| compound | case | method | remark | ⁷¹Ga quadrupolar coupling constant C_Q [MHz] |
|---|---|---|---|---|
| reduced-density amorphous InGaZnO4 (ρ = 5.24 g cm⁻³) | Ga atom (bonded to 4 O at 1.81 to 1.85 Å), sample 5, generated by quenching, no defect introduced | HSE06 on r2SCAN geometries | such values missed their lab check; a learned potential made the glass | 13.1 |